Simulation summary

Task: estimate the r2SCAN result for P incorporated on the C sublattice (P_C) in rhombohedral Ag2 C1 Mg2 O1 (No. 160) (at a (0001) biaxial strain of -0.8% (ordered structure's axes), site fraction 1/4).
Answer: density of states within about 0.4 eV of the Fermi level 0.237 states/eV per atom

Q: What does r2SCAN give for TaTi3 (Fm-3m)?
A: The density of states within about 0.4 eV of the Fermi level is 1.537 states/eV per atom, the spin polarisation near the Fermi level is 13.72 % and the largest spin moment on one atom is 0.987 μB.

Task: estimate the PBEsol result for A15 Mo3Os (No. 223).
Answer: density of states within about 0.4 eV of the Fermi level 0.957 states/eV per atom

Q: What does PBEsol give for CuS2 (Pa-3)?
A: The density of states within about 0.4 eV of the Fermi level is 0.509 states/eV per atom.

Q: What does WC give for orthorhombic B4 Nb1 Ti1 (No. 71)?
A: The density of states within about 0.4 eV of the Fermi level is 0.242 states/eV per atom.

Q: What does PBEsol give for a neutral C-site vacancy (V_C) (site 1 of 3) in rhombohedral C3 Hf2 Mo2 (No. 160) (28 atoms per supercell)?
A: The density of states within about 0.4 eV of the Fermi level is 0.457 states/eV per atom.

Task: estimate the MS2 result for a neutral Si vacancy (site 2 of 2) in NbSi2C3 (P3m1) (24-atom cell).
Answer: density of states within about 0.4 eV of the Fermi level 0.259 states/eV per atom

Q: What does rev-vdW-DF2 give for hexagonal Mo1 Te4 Zr1 (No. 187)?
A: The density of states within about 0.4 eV of the Fermi level is 0.405 states/eV per atom.